With HSE06, we obtain for the (110) surface of Ti4InGa (space group C2/m) (11.4 Å film) a work function of 3.27 eV.

Calculations on the (110) surface of tetragonal Zn2Pt3 (space group P4/mmm, No. 123) (slab thickness = 4.0 Å) with PBEsol yield a work function of 5.26 eV.

Calculations on the (0001) surface of rhombohedral Fe6MgGe4 (space group R-3m, No. 166) (slab thickness = 13.0 Å) with PBEsol yield a work function of 4.78 eV.

With r2SCAN, we obtain for the (001) surface of Y5AuTe4 (space group I4/m) (6.1 Å film) a work function of 3.25 eV.

Calculations on a (0001) film of CoCu4 (about 10 Å thick ({111} on the underlying cubic axes), with Ag for the outermost Cu) with MS-B86bl (remark: doubtful) yield a work function of 4.55 eV.

Calculations on the (100) surface of tetragonal Rh5Ru4 (space group I4/mmm, No. 139) (slab thickness = 8.0 Å) with optB88-vdW yield a work function of 4.54 eV.

With HISS, we obtain for the (10-10) surface of hexagonal Ru3V (space group P6_3/mmc, No. 194) (slab thickness = 4.7 Å) a work function of 4.53 eV.

With SG4, we obtain for the (110) surface of cubic AlIrRuZr (space group F-43m, No. 216) (slab thickness = 8.8 Å) a work function of 4.23 eV.

Calculations on a 2D slab of ordered Hf0.5Zr0.5TaSe4 with HSE06 yield a work function of 4.93 eV.

With optB88-vdW, we obtain for the (10-10) surface of Sc3RhCu2 (space group P-3m1) (11.8 Å film) a work function of 3.55 eV.

Calculations on the (101) surface of tetragonal ordered InAs0.5Sb0.5 (space group P4/nmm, No. 129) (slab thickness = 8.5 Å) with HSE06 yield a work function of 4.05 eV.

With rMS-RPBEl, we obtain for the (010) surface of orthorhombic PtTi (space group Pnma, No. 62) (slab thickness = 8.9 Å) a work function of 4.58 eV.

Calculations on the (010) surface of orthorhombic Rh3Mn2Ge (space group Cmmm, No. 65) (slab thickness = 12.8 Å) with HSE06 yield a work function of 4.50 eV.

With vdW-DF3-opt2, we obtain for the (101) surface of tetragonal BiCu2Sc2 (space group P4/mbm, No. 127) (slab thickness = 10.0 Å) a work function of 3.61 eV.

Calculations on the (010) surface of orthorhombic Sc3P2 (space group Pnma, No. 62) (slab thickness = 7.5 Å) with WC yield a work function of 2.90 eV.

With LDA, we obtain for the (010) surface of Hf3Rh2CuGaAl2 (space group Amm2) (6.2 Å film) a work function of 4.05 eV.

Calculations on the (110) surface of ZrTaRu (space group I4mm) (11.3 Å film) with LDA yield a work function of 3.77 eV.

Calculations on the (100) surface of monoclinic Fe13Si2 (space group C2/m, No. 12) (slab thickness = 11.3 Å) with WC yield a work function of 4.21 eV.

With PBEsol, we obtain for the (110) surface of tetragonal Rh2FeTi3 (space group P4/mmm, No. 123) (slab thickness = 4.1 Å) a work function of 4.28 eV.

With HSE06, we obtain for the (110) surface of tetragonal InAgZr2 (space group P4/mmm, No. 123) (slab thickness = 6.6 Å) a work function of 3.90 eV.

With LDA, we obtain for the (100) surface of Au9Sn (space group C2/m) (9.3 Å film) a work function of 5.04 eV.

With PBEsol+SOC, we obtain for a (110) film of MgLaYAl (about 8 Å thick, with Ce for the outermost La) a work function of 3.52 eV.

With r2SCAN, we obtain for the (001) surface of RuPS (space group P21/c) (8.1 Å film) a work function of 4.97 eV.

With r2SCAN, we obtain for a (110)-cut slab of Sn4Au5Cu (thickness ~12 Å, Si replacing the outermost Sn atoms) a work function of 4.56 eV.

With MS0, we obtain for the (100) surface of Li4CuNCl2 (space group Immm) (9.0 Å film) a work function of 3.10 eV.

With PBEsol, we obtain for the (101) surface of tetragonal CuFe4Hf5 (space group P4/mmm, No. 123) (slab thickness = 9.1 Å) a work function of 3.98 eV.

Calculations on the (100) surface of tetragonal Nb7Ti (space group I4/mmm, No. 139) (slab thickness = 4.6 Å) with HSEsol yield a work function of 4.51 eV.

With HSE06, we obtain for the (001) surface of tetragonal RuGeSi (space group P4/nmm, No. 129) (slab thickness = 5.4 Å) a work function of 4.98 eV.

Calculations on the (100) surface of tetragonal TaSiP (space group P4/nmm, No. 129) (slab thickness = 10.2 Å) with mBEEF yield a work function of 4.74 eV.

With LDA, we obtain for a (10-10) film of BaCu2Al (about 7 Å thick (on the ordered crystal's own axes), with Co for the outermost Cu) a work function of 3.35 eV.

Calculations on the (11-20) surface of trigonal LaCa4Sr2 (space group P3m1, No. 156) (slab thickness = 3.9 Å) with HSE06 yield a work function of 2.73 eV.

Calculations on the (001) surface of tetragonal Ga4In4Mg (space group I4/mmm, No. 139) (slab thickness = 7.1 Å) with PBEsol yield a work function of 3.91 eV.